DFT results

At the DFT (r2SCAN) level, ordered Hf0.5Ti0.5Zn2 (Pmmm) shows a V_zz at the Hf nucleus of -31.4 ×10²¹ V/m², an EFG asymmetry parameter η at the Hf site of 0.03, a Hf quadrupolar coupling magnitude of 2558 MHz, a highest zero-field quadrupole resonance frequency of the Hf nuclei of 548 MHz, a V_zz at the Ti nucleus of -5.76 ×10²¹ V/m² and an EFG asymmetry parameter η at the Ti site of 0.05.

According to DFT (r2SCAN), MgTiCu4In2 (P4/mmm) has a shear modulus of 45.2 GPa, a Young's modulus E of 119 GPa, a Poisson ratio (ν) of 0.32, a theoretical density of 7.54 g/cm3, a bulk modulus under hydrostatic loading of 107 GPa and a universal elastic anisotropy (A_U) of 2.6.